DFT results

Within DFT-r2SCAN, N_O point defect close to the interface of amorphous SiO2 on amorphous InGaZnO4 (at a depth of 6.5 Å in amorphous InGaZnO4 from interface 1, with 1 Ga, 1 In and 1 Zn nearest neighbors) (remark: one site in one model; a metastable level in HSE06; the glass itself may hold the carrier; the same calculation in HSE06 missed its lab check) is found to have a thermodynamic charge-state transition energy (0/-1) measured from the valence band top of amorphous InGaZnO4 of 0.92 eV.